r2SCAN+rVV10 run on bare Co(0001), band of the Co-Mo stretch of Mo bonded to two Cl, four Co and O (mixed with the motion of the slab's own bonds; symmetric Co-O stretch of O bonded to two Co and Mo; one mode per cell) at the reacting site after the step MoO2Cl2 → MoOCl2* + O*, 0.8 nm² cell (remark: the product may have lower forms; less sure, as it couples to atoms that were held) finished: weight of the assigned motion in the band = 43 %
rev-vdW-DF2 run on an adlayer of atomic H on Rh(100), 1.16 nm² cell finished: φ (coverage 7.7 nm⁻²) = 5.62 eV, layer-averaged Bader charge of the adsorbates at a surface density of 7.7 nm⁻² = -0.14 e, φ (coverage 10.3 nm⁻²) = 5.69 eV, layer-averaged Bader charge of the adsorbates at a surface density of 10.3 nm⁻² = -0.14 e, φ (coverage 13.8 nm⁻²) = 5.87 eV, layer-averaged Bader charge of the adsorbates at a surface density of 13.8 nm⁻² = -0.12 e